Computed values

RPBE on r2SCAN geometries gives a recoiling Sb atom in GaSb (space group F-43m) (bonded to 4 Ga, 144-atom cell at 0 K, kicked about 3° off [111], 68° from pointing at a bonded neighbour, on a line that passes 2.3 Å from the Ga atom 4.5 Å ahead, one trajectory after a recoil of 11.9 eV) (remark: not checked against measurements) a total formation energy of the relaxed residual defects of 2.78 eV.